LAK gives Rh3Li2B2 (Pbam) (r2SCAN structure, axes c < a < b) a ρλ along the a axis at constant λ of 23.8 ×10⁻¹⁶ Ω m², a ρ₀λ product along b (constant mean free path approximation) of 27.1 ×10⁻¹⁶ Ω m², a ρλ along the c axis at constant λ of 18.2 ×10⁻¹⁶ Ω m² and a product of bulk resistivity and electron mean free path ρ0λ (constant λ, conductivity averaged over directions) of 22.4 ×10⁻¹⁶ Ω m².
GGA-PBEsol gives ζ′-SnAu5 (r2SCAN structure) a ρλ along the a axis at constant λ of 11.2 ×10⁻¹⁶ Ω m², a ρλ along the c axis at constant λ of 15.8 ×10⁻¹⁶ Ω m² and a product of bulk resistivity and electron mean free path ρ0λ (constant λ, conductivity averaged over directions) of 12.4 ×10⁻¹⁶ Ω m².
r²SCAN predicts that Pt3Ca5 (I4/mcm) (r2SCAN structure) has a ρλ along the a axis at constant λ of 38.6 ×10⁻¹⁶ Ω m², a ρλ along the c axis at constant λ of 27.8 ×10⁻¹⁶ Ω m² and a product of bulk resistivity and electron mean free path ρ0λ (constant λ, conductivity averaged over directions) of 34.1 ×10⁻¹⁶ Ω m².
r²SCAN with spin–orbit coupling predicts that NiTaB (Cmcm) (r2SCAN structure, axes c < a < b) has a ρλ along the a axis at constant λ of 11.6 ×10⁻¹⁶ Ω m², a ρ₀λ product along b (constant mean free path approximation) of 45.1 ×10⁻¹⁶ Ω m², a ρλ along the c axis at constant λ of 15.6 ×10⁻¹⁶ Ω m² and a product of bulk resistivity and electron mean free path ρ0λ (constant λ, conductivity averaged over directions) of 17.4 ×10⁻¹⁶ Ω m².
LAK gives YOsB2 (Pnma) (r2SCAN structure, axes b < a < c) a ρλ along the a axis at constant λ of 29.3 ×10⁻¹⁶ Ω m², a ρ₀λ product along b (constant mean free path approximation) of 35.9 ×10⁻¹⁶ Ω m², a ρλ along the c axis at constant λ of 40.9 ×10⁻¹⁶ Ω m² and a product of bulk resistivity and electron mean free path ρ0λ (constant λ, conductivity averaged over directions) of 34.7 ×10⁻¹⁶ Ω m².
HSE predicts that InAuSr (Pnma) (r2SCAN structure, axes b < a < c) has a ρλ along the a axis at constant λ of 37.5 ×10⁻¹⁶ Ω m², a ρ₀λ product along b (constant mean free path approximation) of 22.7 ×10⁻¹⁶ Ω m², a ρλ along the c axis at constant λ of 24.0 ×10⁻¹⁶ Ω m² and a product of bulk resistivity and electron mean free path ρ0λ (constant λ, conductivity averaged over directions) of 26.7 ×10⁻¹⁶ Ω m².
GGA-PBEsol predicts that AuLaGe (P63mc) (r2SCAN structure) has a ρλ along the a axis at constant λ of 56.1 ×10⁻¹⁶ Ω m², a ρλ along the c axis at constant λ of 130 ×10⁻¹⁶ Ω m² and a product of bulk resistivity and electron mean free path ρ0λ (constant λ, conductivity averaged over directions) of 69.2 ×10⁻¹⁶ Ω m².
HSE gives PdAl2 (Fm-3m) (r2SCAN structure) a ρ₀λ product (constant mean free path approximation) of 7.80 ×10⁻¹⁶ Ω m².
GGA-PBEsol predicts that HfGe2 (hafnium digermanide) (Cmcm) (r2SCAN structure, axes c < a < b) has a ρλ along the a axis at constant λ of 18.1 ×10⁻¹⁶ Ω m², a ρ₀λ product along b (constant mean free path approximation) of 43.5 ×10⁻¹⁶ Ω m², a ρλ along the c axis at constant λ of 16.6 ×10⁻¹⁶ Ω m² and a product of bulk resistivity and electron mean free path ρ0λ (constant λ, conductivity averaged over directions) of 21.6 ×10⁻¹⁶ Ω m².
GGA-PBEsol predicts that D022 Ni3V (I4/mmm) (remark: not checked against measurements) has a ρλ along the a axis at constant λ of 11.8 ×10⁻¹⁶ Ω m², a ρλ along the c axis at constant λ of 11.4 ×10⁻¹⁶ Ω m² and an orientation-averaged ρ₀λ figure of merit in the constant-mean-free-path approximation of 11.7 ×10⁻¹⁶ Ω m².
r²SCAN gives Nb2La3N6 (I4/mmm) (r2SCAN structure) a ρλ along the a axis at constant λ of 24.9 ×10⁻¹⁶ Ω m², a ρλ along the c axis at constant λ of 532 ×10⁻¹⁶ Ω m² and a product of bulk resistivity and electron mean free path ρ0λ (constant λ, conductivity averaged over directions) of 36.6 ×10⁻¹⁶ Ω m².
LAK predicts that ReTiSi (P-62m) (r2SCAN structure) has a ρλ along the a axis at constant λ of 60.8 ×10⁻¹⁶ Ω m², a ρλ along the c axis at constant λ of 19.8 ×10⁻¹⁶ Ω m² and a product of bulk resistivity and electron mean free path ρ0λ (constant λ, conductivity averaged over directions) of 35.9 ×10⁻¹⁶ Ω m².
r²SCAN with spin–orbit coupling predicts that Rb3Cu8S6 (C2/m) (r2SCAN structure, axes b < c < a) has a product of bulk resistivity and electron mean free path ρ0λ (constant λ, conductivity averaged over directions) of 51.8 ×10⁻¹⁶ Ω m².
HSE predicts that In9Pt13 (C2/m) (r2SCAN structure, axes b < c < a) has a product of bulk resistivity and electron mean free path ρ0λ (constant λ, conductivity averaged over directions) of 22.5 ×10⁻¹⁶ Ω m².
GGA-PBEsol predicts that D022 NbPd3 (I4/mmm) (r2SCAN structure) has a ρλ along the a axis at constant λ of 11.7 ×10⁻¹⁶ Ω m², a ρλ along the c axis at constant λ of 18.8 ×10⁻¹⁶ Ω m² and a product of bulk resistivity and electron mean free path ρ0λ (constant λ, conductivity averaged over directions) of 13.4 ×10⁻¹⁶ Ω m².
r²SCAN with spin–orbit coupling predicts that V3B2 (P4/mbm) (remark: not checked against measurements) has a ρλ along the a axis at constant λ of 17.0 ×10⁻¹⁶ Ω m², a ρλ along the c axis at constant λ of 10.0 ×10⁻¹⁶ Ω m² and an orientation-averaged ρ₀λ figure of merit in the constant-mean-free-path approximation of 13.8 ×10⁻¹⁶ Ω m².